DFT results

We ran EAM (force field) on the (110) Ag9Cu surface (Pmmm) (6.9 Å film) and found that its surface formation energy is 0.87 J m⁻².
We ran SevenNet-0 (machine-learned potential) on the (10-10) surface of HfMn2 (P63/mmc) (12.6 Å film) and found that its surface formation energy is 2.05 J m⁻².
We ran SevenNet-l3i5 (machine-learned potential) on the (100) ordered Hf0.5Ti0.5S2 surface (P2_1) (11.6 Å film) and found that its surface formation energy is 0.38 J m⁻².
When the (010) Tl2ZrSe3 surface (P2_1/m) (4.0 Å film) is calculated with PET-OMAD-S (machine-learned potential), the surface formation energy is 0.29 J m⁻².